With transition-state theory on r2SCAN+rVV10 with RPBE's prefactor, we obtain for a single Pt atom adsorbed on Ni(100) (remark: this method missed its lab check on barriers) a rate per path of hopping in the easiest direction (25 °C) of 1.8e-06 s⁻¹, a rate per path of hopping in the easiest direction (100 °C) of 0.0078 s⁻¹, a rate per path of hopping in the easiest direction (250 °C) of 110 s⁻¹ and a rate per path of hopping in the easiest direction (400 °C) of 22000 s⁻¹.

With transition-state theory on r2SCAN+rVV10, we obtain for an isolated Co adatom on Al(111) with 25% Ga in the top layer (remark: not checked against measurements; the adatom is metastable, as it's lower once it enters or rearranges the surface; functionals disagree on its spin; the added element's arrangement is assumed; only a scale, as the barrier is under 3 kT) a rate per path of hopping in the easiest direction (400 °C) of 2.7e+11 s⁻¹.

With transition-state theory on r2SCAN+rVV10, we obtain for a single Rh adatom supported on a MoSe2 monolayer sheet (remark: this method missed its lab check on barriers) a rate per path of hopping in the easiest direction (25 °C) of 0.044 s⁻¹, a rate per path of hopping in the easiest direction (100 °C) of 33 s⁻¹, a rate per path of hopping in the easiest direction (250 °C) of 63000 s⁻¹ and a rate per path of hopping in the easiest direction (400 °C) of 4.2e+06 s⁻¹.

With transition-state theory on r2SCAN+rVV10 with PBEsol's prefactor, we obtain for a single S atom adsorbed on Ru(10-10) (remark: this method missed its lab check on barriers; the slab's magnetism may be an artefact) a rate per path of hopping in the easiest direction (25 °C) of 460 s⁻¹, a rate per path of hopping in the easiest direction (100 °C) of 47000 s⁻¹, a rate per path of hopping in the easiest direction (250 °C) of 9.1e+06 s⁻¹ and a rate per path of hopping in the easiest direction (400 °C) of 1.7e+08 s⁻¹.

With transition-state theory on RPBE with rev-vdW-DF2's prefactor, we obtain for a single B adatom on bare RuAl(110) (remark: the same calculation in r2SCAN+rVV10 missed its lab check on barriers) a rate per path of hopping in the easiest direction (25 °C) of 1.5e-15 s⁻¹, a rate per path of hopping in the easiest direction (100 °C) of 5.9e-10 s⁻¹, a rate per path of hopping in the easiest direction (250 °C) of 0.0015 s⁻¹ and a rate per path of hopping in the easiest direction (400 °C) of 5.2 s⁻¹.

With transition-state theory on RPBE, we obtain for an isolated rhodium adatom on a two-layer pseudomorphic rhodium film on the (111) surface of copper (remark: not checked against measurements; the adatom is partly embedded, or the surface buckles under it; probably depends on the cell's size; the added element's arrangement is assumed; the prefactor is assumed, and may be tenfold off) a rate per path of hopping in the easiest direction (25 °C) of 6.5e+10 s⁻¹ and a rate per path of hopping in the easiest direction (100 °C) of 2e+11 s⁻¹.

With transition-state theory on RPBE with PBEsol's prefactor, we obtain for a single Ti adatom on Rh(110) (remark: the same calculation in r2SCAN+rVV10 missed its lab check on barriers; the adatom is metastable, as it's lower once it enters or rearranges the surface; only a scale, as the barrier is under 3 kT) a rate per path of hopping in the easiest direction (25 °C) of 1.1e+11 s⁻¹, a rate per path of hopping in the easiest direction (100 °C) of 1.9e+11 s⁻¹, a rate per path of hopping in the easiest direction (250 °C) of 3.5e+11 s⁻¹ and a rate per path of hopping in the easiest direction (400 °C) of 4.8e+11 s⁻¹.

With transition-state theory on r2SCAN+rVV10, we obtain for a single Ni atom adsorbed on Au(111) (remark: this method missed its lab check on barriers) a rate per path of hopping in the easiest direction (25 °C) of 4.8e+10 s⁻¹ and a rate per path of hopping in the easiest direction (100 °C) of 1.1e+11 s⁻¹.

With transition-state theory on RPBE with r2SCAN+rVV10's prefactor, we obtain for a single F atom adsorbed on Pt(111) (remark: the same calculation in r2SCAN+rVV10 missed its lab check on barriers; the program warned about an electronic state) a rate per path of hopping in the easiest direction (25 °C) of 2.2e+08 s⁻¹, a rate per path of hopping in the easiest direction (100 °C) of 1.5e+09 s⁻¹, a rate per path of hopping in the easiest direction (250 °C) of 1.3e+10 s⁻¹ and a rate per path of hopping in the easiest direction (400 °C) of 4.5e+10 s⁻¹.

With transition-state theory on RPBE with PBEsol's prefactor, we obtain for a single S atom adsorbed on Mo(100) (remark: the same calculation in r2SCAN+rVV10 missed its lab check on barriers) a rate per path of hopping in the easiest direction (25 °C) of 0.057 s⁻¹, a rate per path of hopping in the easiest direction (100 °C) of 38 s⁻¹, a rate per path of hopping in the easiest direction (250 °C) of 61000 s⁻¹ and a rate per path of hopping in the easiest direction (400 °C) of 3.7e+06 s⁻¹.